r2SCAN+rVV10 with HSE06 band edges predicts that F-43m ZnS(100) on F-43m GaP(100), fit 2 (remark: this method missed its lab check) has a conduction offset (film less substrate) of 0.50 eV. r2SCAN+rVV10 gives 2L-TaFeSe3 a normal stiffness of 55.6 GPa/nm, a shear stiffness of 20.1 GPa/nm and a gap between the layers' outermost nuclei of 2.169 Å. r²SCAN gives Y in place of Ti at the interface of TiSi(111) on Si(001) (0.56×10¹⁴ per cm²) (remark: an idealized interface; this method failed its lab check) a segregation energy (from the interior of TiSi) of -1.47 eV and a shift of the electron barrier (doped less clean) of 0.01 eV. HSE06+SOC predicts that the Hg0.125Mg0.875Se/CdS0.5Se0.5 heterojunction, strained to Hg0.125Mg0.875Se (001) has an electron barrier from the first layer into the second of -0.661 eV, a hole barrier from the first layer into the second of -0.305 eV, a calculated first layer's gap of 2.646 eV and a calculated second layer's gap of 1.681 eV. r²SCAN gives ZrB2 on a GaN(0001) substrate an interface energy of 0.39 J/m². r2SCAN with HSE06 band edges predicts that YIr2 on a H-terminated diamond(001) substrate (remark: this method failed its lab check) has an electron barrier of 3.53 eV and a hole barrier of 1.76 eV. r2SCAN+rVV10 predicts that cubic RuAl(110) grown on chalcopyrite AgInTe2(110) has a shortest distance across of 2.55 Å and an interface dipole of 0.04 eV. r2SCAN+rVV10 gives orthorhombic Hf3AlN(001) grown on orthorhombic SrN6(001) (remark: this method failed a lab check: work of separation) a work of separation of 2.62 J/m².